GeH4 adsorbed on bare Co(0001), coverage 1.19 per nm², reacted: split into GeH (on Co) and 3 × H (on Co), 3 Ge-H bonds opened
functional: vdW-DF2
shortest bond from adsorbate Ge to surface Co: 2.36 angstrom